DFT results

Compound & Symmetry & Theory & Result \\
\hline
Ga2 Zr1 & Fd-3m & GGA-PBE & formation energy per atom -0.48 eV/atom \\
Al1 Cu1 Mg1 & Imma & r²SCAN & flat-surface solar absorptance 28 %; −Re(ε)/Im(ε) at a wavelength of 250 nm 1.14; reflectance R at λ = 250 nm 62 %; T_vis (daylight, 10 nm thick film) 13 % \\
Li1 Mg2 Pd1 & Fm-3m & r²SCAN & formation energy per atom -0.45 eV/atom \\
CuS2 & R-3m & PBEsol with the coupling to phonons & Sommerfeld constant γ 4.36 mJ/(mol K²) \\